Computed values

PBEsol on HSE06 geometries predicts that Rh at an interstitial site (Rh_i) in silicon (charge 0, spin 1/2, about C2v symmetry, nucleus: Si with 4 Si at 2.35 to 2.36 Å, 4.44 Å from the atom with the most spin, mean of 4 alike) (remark: not a gapped ground state in this method; sensitive to the k-mesh; the isotropic part lacks core polarization) has an isotropic ²⁹Si hyperfine parameter A_iso of -8.79 MHz and a ²⁹Si anisotropic hyperfine parameter b (with A∥ = a + 2b) of -1.46 MHz.